Calculated properties

adsorbate-free Ru (0001) facet, surface Ru atom (bonded to 9 Ru, and to O of the adsorbate; level with the adsorbate-free surface's top heavy atom) beside reacted SOCl2 (split into OS (on Ru) and 2 × Cl (on Ru)), adsorption density 0.99 nm⁻² / RPBE ΔSCF on r²SCAN+rVV10 geometries (remark: other products may be lower) / Ru 3d5/2 binding energy (referenced to the Fermi level, calibrated to one measured line): 279.93 eV / E_B(Ru 3d5/2) − E_B(substrate Ru 3d5/2): -0.07 eV